{"compound": "gamma′-Cu3Al", "system": "gold incorporated on the aluminum sublattice, 1-in-8 replacement", "method": "HSE06 hybrid DFT", "density of states within about 0.4 eV of the Fermi level [states/eV per atom]": 0.248}
{"compound": "Mo3WAu8", "space_group": "Imm2", "method": "r2SCAN meta-GGA", "density of states within about 0.4 eV of the Fermi level [states/eV per atom]": 0.759, "energy of mixing from MoAu2 and WAu2 in the Cmcm structure [meV/atom]": -1.023}
{"compound": "tetragonal SnTe2 (tin ditelluride)", "space_group": "I4/mmm, No. 139", "method": "rev-vdW-DF2", "density of states within about 0.4 eV of the Fermi level [states/eV per atom]": 0.610}
{"compound": "Mg4PdAg2Sn", "space_group": "R-3m", "method": "r2SCAN meta-GGA", "density of states within about 0.4 eV of the Fermi level [states/eV per atom]": 0.265}
{"compound": "V7Rh", "space_group": "Im-3m", "system": "Cu substituting for Rh, 1 in 4", "method": "DFT (PBEsol)", "density of states within about 0.4 eV of the Fermi level [states/eV per atom]": 1.257}
{"compound": "trigonal HfV2B6", "space_group": "P-31m, No. 162", "method": "TM", "density of states within about 0.4 eV of the Fermi level [states/eV per atom]": 0.414}
{"compound": "tetragonal Ni3AgAl4", "space_group": "P4/mmm, No. 123", "method": "HSE06 hybrid DFT", "density of states within about 0.4 eV of the Fermi level [states/eV per atom]": 0.260}
{"compound": "tetragonal Zr3Pd2Zn", "space_group": "P4mm, No. 99", "method": "HSE06 hybrid DFT", "density of states within about 0.4 eV of the Fermi level [states/eV per atom]": 0.622}
{"compound": "YPd3AuB", "space_group": "P6/mmm", "system": "Lu substituting for Y (18-fold site), 1 in 6", "method": "DFT (PBEsol)", "density of states within about 0.4 eV of the Fermi level [states/eV per atom]": 0.369}
{"compound": "B2 PdCu", "space_group": "Pm-3m, No. 221", "system": "tin incorporated on the copper sublattice, 1-in-16 replacement", "method": "HSE06 hybrid DFT", "density of states within about 0.4 eV of the Fermi level [states/eV per atom]": 0.216}
{"compound": "Sc4Sb3S", "space_group": "Cmmm", "method": "r2SCAN meta-GGA", "density of states within about 0.4 eV of the Fermi level [states/eV per atom]": 0.343, "shear modulus (Hill average) [GPa]": 46.88, "Young's modulus (Hill average) [GPa]": 116.5, "Poisson's ratio (Hill average)": 0.242, "longitudinal speed of sound in a polycrystal [km/s]": 5.199, "transverse speed of sound in a polycrystal [km/s]": 3.034}
{"compound": "hexagonal Mg7Sb", "space_group": "P-6m2, No. 187", "system": "indium incorporated on the magnesium sublattice (site 2 of 3), 1-in-42 replacement", "method": "rSCAN", "density of states within about 0.4 eV of the Fermi level [states/eV per atom]": 0.347}
{"compound": "RuIr2Cu2Al4", "space_group": "C2", "system": "Fe substituting for Ru, 1 in 4", "method": "BEEF-vdW", "density of states within about 0.4 eV of the Fermi level [states/eV per atom]": 0.619, "spin polarisation near the Fermi level [%]": -1.59, "net spin moment of the cell [μB]": 3.688, "largest spin moment on one atom [μB]": 2.101}
{"compound": "Ga5Al7", "space_group": "C2/m", "method": "DFT-LDA", "density of states within about 0.4 eV of the Fermi level [states/eV per atom]": 0.385}
{"compound": "tetragonal MgRu2Ge2", "space_group": "P4/mbm, No. 127", "method": "r²SCAN+rVV10", "density of states within about 0.4 eV of the Fermi level [states/eV per atom]": 0.351}
{"compound": "tetragonal Pd8Zn2P", "space_group": "P4/mmm, No. 123", "system": "neutral zinc vacancy, simulation box of 44 atoms", "method": "HSE12", "density of states within about 0.4 eV of the Fermi level [states/eV per atom]": 0.352}